DFT results

Bi3SbO4F4 (space group Cm) by rVV10 => mean bond length between the Bi site and its 3 nearest neighbours 2.326 Å
BiS2 (space group P21) by r²SCAN+D3(BJ) => mean bond length between the Bi site and its 3 nearest neighbours 2.738 Å
Bi2S3 (space group C2/c) by rVV10 => mean bond length between the Bi site and its 3 nearest neighbours 2.833 Å
BiN (space group C2/m) by rev-vdW-DF2 => mean bond length between the Bi site and its 3 nearest neighbours 3.031 Å